DFT results

Na2AcYTe4 (P2/m) was studied in PET-OMat-S (machine-learned potential), where its θ$_{D}$ from elastic constants equals 171.1 K.